DFT results

We ran GGA-PBE on Co₂Hf in Fd3̄m, no. 227 (at 9 GPa) and found that its lowest optical phonon frequency at Γ (imaginary shown as negative) is 106.4 1/cm.